{"formula": "Al₃GaP₄", "sg": "No. 215", "case": "Au-on-Ga substitution, ordered alloy", "xc": "r2SCAN", "remark": "the spin is unsure", "unpaired electrons (charge -1)": 1, "unpaired electrons (charge -2)": 0.0, "local moment on the Au atom (charge -1, in its PAW sphere) [μB]": 0.19}
{"formula": "HfZrO4", "sg": "P21", "case": "interstitial Pd, an ordered alloy", "xc": "r2SCAN", "remark": "the spin is unsure; a lower state may be missing", "unpaired electrons (charge +4)": 0.0, "unpaired electrons (charge +3)": 1, "unpaired electrons (charge +2)": 0.0, "unpaired electrons (charge +1)": 1, "unpaired electrons (charge 0)": 0.0, "unpaired electrons (charge -2)": 0.0}
{"formula": "hawleyite (CdS)", "case": "Bi-on-S substitution", "xc": "r2SCAN", "remark": "the spin is unsure", "unpaired electrons (charge +5)": 0.0, "unpaired electrons (charge +3)": 0.0, "unpaired electrons (charge +1)": 2, "unpaired electrons (charge 0)": 1, "unpaired electrons (charge -1)": 0.0, "local moment on the Bi atom (charge +1, in its PAW sphere) [μB]": 0.89}
{"formula": "Al₄AsSb₃", "sg": "No. 215", "case": "Pt-on-Al substitution, ordered alloy", "xc": "r²SCAN+rVV10", "remark": "the spin is unsure", "unpaired electrons (charge 0)": 1, "local moment on the Pt atom (charge 0, in its PAW sphere) [μB]": 0.27}
{"formula": "MgSe₄Zn₃", "sg": "No. 215", "case": "Mo-on-Zn substitution, ordered alloy", "xc": "r2SCAN", "remark": "the spin is unsure", "unpaired electrons (charge +2)": 2, "unpaired electrons (charge +1)": 3, "unpaired electrons (charge -1)": 5, "local moment on the Mo atom (charge +2, in its PAW sphere) [μB]": 1.68, "local moment on the Mo atom (charge +1, in its PAW sphere) [μB]": 2.46, "local moment on the Mo atom (charge -1, in its PAW sphere) [μB]": 3.67}
{"formula": "CdMg₃Te₄", "sg": "No. 215", "case": "Ru-on-Cd substitution, ordered alloy", "xc": "r²SCAN+rVV10", "remark": "the spin is unsure", "unpaired electrons (charge +2)": 0.0, "unpaired electrons (charge +1)": 1, "unpaired electrons (charge 0)": 4, "unpaired electrons (charge -1)": 3, "local moment on the Ru atom (charge +1, in its PAW sphere) [μB]": 0.71, "local moment on the Ru atom (charge 0, in its PAW sphere) [μB]": 2.85}
{"formula": "InAl3P4", "sg": "P-43m", "case": "interstitial Fe, an ordered alloy", "xc": "r2SCAN", "remark": "a lower state may be missing", "unpaired electrons (charge +3)": 5, "unpaired electrons (charge +2)": 4, "unpaired electrons (charge +1)": 3, "unpaired electrons (charge 0)": 2, "local moment on the Fe atom (charge +3, in its PAW sphere) [μB]": 3.33, "local moment on the Fe atom (charge +2, in its PAW sphere) [μB]": 3.06}
{"formula": "cubic SrTiO3", "sg": "Pm-3m", "case": "interstitial W", "xc": "r2SCAN", "remark": "the spin is unsure; a lower state may be missing", "unpaired electrons (charge +3)": 1}
{"formula": "Al₇BN₈", "sg": "No. 8", "case": "Cr interstitial, ordered alloy", "xc": "r2SCAN", "remark": "a lower state may be missing", "unpaired electrons (charge +3)": 3, "unpaired electrons (charge +1)": 3, "unpaired electrons (charge 0)": 2, "unpaired electrons (charge -1)": 1, "unpaired electrons (charge -2)": 2, "unpaired electrons (charge -3)": 3}
{"formula": "3R-MoS₂", "sg": "No. 160", "case": "Pt-on-Mo substitution", "xc": "r²SCAN+rVV10", "remark": "the spin is unsure", "unpaired electrons (charge +1)": 1, "unpaired electrons (charge -1)": 1, "unpaired electrons (charge -2)": 0.0, "local moment on the Pt atom (charge +1, in its PAW sphere) [μB]": 0.06, "local moment on the Pt atom (charge -1, in its PAW sphere) [μB]": 0.06}
{"formula": "Ga3AlP4", "sg": "P-43m", "case": "interstitial Mn, an ordered alloy", "xc": "r2SCAN", "remark": "a lower state may be missing", "unpaired electrons (charge +2)": 5, "unpaired electrons (charge +1)": 4, "unpaired electrons (charge 0)": 3, "local moment on the Mn atom (charge +2, in its PAW sphere) [μB]": 3.97, "local moment on the Mn atom (charge +1, in its PAW sphere) [μB]": 3.51, "local moment on the Mn atom (charge 0, in its PAW sphere) [μB]": 3.18}
{"formula": "S₃SeZn₄", "sg": "No. 215", "case": "Sc-on-Zn substitution, ordered alloy", "xc": "r2SCAN", "unpaired electrons (charge +1)": 0.0, "unpaired electrons (charge 0)": 1}
{"formula": "cristobalite-like GeSe2", "sg": "I-42d", "case": "Pt on Ge's site", "xc": "r²SCAN+rVV10", "remark": "the spin is unsure", "unpaired electrons (charge -1)": 1, "unpaired electrons (charge -2)": 0.0, "unpaired electrons (charge -3)": 1, "unpaired electrons (charge -4)": 0.0, "local moment on the Pt atom (charge -1, in its PAW sphere) [μB]": 0.35, "local moment on the Pt atom (charge -3, in its PAW sphere) [μB]": 0.36}
{"formula": "zinc-blende InP", "sg": "F-43m", "case": "Ce on In's site", "xc": "r²SCAN+rVV10", "unpaired electrons (charge +1)": 0.0, "unpaired electrons (charge 0)": 1, "local moment on the Ce atom (charge 0, in its PAW sphere) [μB]": 0.94}
{"formula": "cubic CdTe", "case": "Ti-on-Cd substitution", "xc": "r²SCAN+rVV10", "remark": "the spin is unsure", "unpaired electrons (charge +2)": 0.0, "unpaired electrons (charge +1)": 1, "unpaired electrons (charge 0)": 2, "local moment on the Ti atom (charge +1, in its PAW sphere) [μB]": 0.96, "local moment on the Ti atom (charge 0, in its PAW sphere) [μB]": 1.60}
{"formula": "Dy₂O₃", "sg": "No. 206", "case": "Co interstitial", "xc": "r2SCAN", "remark": "a lower state may be missing; 4f moments left out", "unpaired electrons (charge +4)": 1, "unpaired electrons (charge +3)": 0.0, "unpaired electrons (charge +2)": 3, "unpaired electrons (charge +1)": 2, "unpaired electrons (charge -1)": 0.0, "local moment on the Co atom (charge +4, in its PAW sphere) [μB]": 1.01}